{"compound": "ScMn4C3", "space_group": "P4/mmm", "method": "r2SCAN", "maximum magnetic moment on an individual atom [μ_B]": 1.86, "μ_0M [T]": 1.08, "magnitude of the spin polarisation of the Fermi-level density of states [%]": 21, "energy change from FM to the most stable non-FM ordering [meV per magnetic atom]": 10}
{"compound": "MgMn3Ni3Rh", "space_group": "R-3m", "method": "r2SCAN", "maximum magnetic moment on an individual atom [μ_B]": 3.74, "μ_0M [T]": 1.57, "magnitude of the spin polarisation of the Fermi-level density of states [%]": 89, "energy change from FM to the most stable non-FM ordering [meV per magnetic atom]": 87}
{"compound": "CoGa2O5", "space_group": "Pnnm", "method": "r²SCAN+U", "remark": "the magnetic order is undecided", "maximum magnetic moment on an individual atom [μ_B]": 0.57, "μ_0M [T]": 0.12, "energy change from FM to the most stable non-FM ordering [meV per magnetic atom]": 0.0}
{"compound": "Au4MoO4", "space_group": "P2_1/c", "method": "r2SCAN", "remark": "the magnetic order is undecided", "maximum magnetic moment on an individual atom [μ_B]": 0.07, "μ_0M [T]": 0.01, "magnitude of the spin polarisation of the Fermi-level density of states [%]": 26, "energy change from FM to the most stable non-FM ordering [meV per magnetic atom]": 1}
{"compound": "BaHfAl", "space_group": "Cmcm", "method": "r2SCAN", "maximum magnetic moment on an individual atom [μ_B]": 0.10, "μ_0M [T]": 0.00, "magnitude of the spin polarisation of the Fermi-level density of states [%]": 16, "energy change from FM to the most stable non-FM ordering [meV per magnetic atom]": 92}
{"compound": "BaIr2O5", "space_group": "P-1", "method": "r2SCAN", "maximum magnetic moment on an individual atom [μ_B]": 0.39, "μ_0M [T]": 0.00, "energy change from FM to the most stable non-FM ordering [meV per magnetic atom]": -8.9}
{"compound": "MnFe2Pd", "space_group": "P4/mmm", "method": "r2SCAN", "maximum magnetic moment on an individual atom [μ_B]": 4.18, "μ_0M [T]": 1.63, "magnitude of the spin polarisation of the Fermi-level density of states [%]": 50, "energy change from FM to the most stable non-FM ordering [meV per magnetic atom]": -26}
{"compound": "Y5B2", "space_group": "P-3m1", "method": "r2SCAN", "remark": "the magnetic order is undecided", "maximum magnetic moment on an individual atom [μ_B]": 0.47, "μ_0M [T]": 0.12, "magnitude of the spin polarisation of the Fermi-level density of states [%]": 33}
{"compound": "Zr5B3", "space_group": "I4/mcm", "method": "r2SCAN", "maximum magnetic moment on an individual atom [μ_B]": 0.63, "μ_0M [T]": 0.24, "magnitude of the spin polarisation of the Fermi-level density of states [%]": 33}
{"compound": "Y6Fe3Ni", "space_group": "Amm2", "method": "r2SCAN", "remark": "the magnetic order is undecided", "maximum magnetic moment on an individual atom [μ_B]": 2.70, "μ_0M [T]": 0.21, "magnitude of the spin polarisation of the Fermi-level density of states [%]": 35, "energy change from FM to the most stable non-FM ordering [meV per magnetic atom]": 0.0}
{"compound": "Ca3CoO4", "space_group": "Pmmm", "method": "r2SCAN", "maximum magnetic moment on an individual atom [μ_B]": 0.83, "μ_0M [T]": 0.00, "energy change from FM to the most stable non-FM ordering [meV per magnetic atom]": -102}
{"compound": "Y4CoSi2", "space_group": "Pnma", "method": "r2SCAN", "maximum magnetic moment on an individual atom [μ_B]": 1.03, "μ_0M [T]": 0.00, "magnitude of the spin polarisation of the Fermi-level density of states [%]": 0.00, "energy change from FM to the most stable non-FM ordering [meV per magnetic atom]": -12}